DFT results

Crystal & Symmetry & Theory & Remark & Mixing enthalpy with respect to P21/m HgSbO2I and P21/m HgPO2I [meV per atom] \\
\hline
Hg2SbPO4I2 & Pm & rVV10 & doubtful: the cell and its end members may not have kept one structure & 19.22 \\